Formula	Space group	Method	G<sub>VRH</sub> [GPa]	Hill Young's modulus E<sub>H</sub> [GPa]	C<sub>11</sub> [GPa]	C<sub>12</sub> [GPa]	C<sub>13</sub> [GPa]	C<sub>33</sub> [GPa]
Zn2SSe	R3m	PET-OMAD-S (machine-learned potential)	30.59	79.95	118.1	47.71	40.71	125.9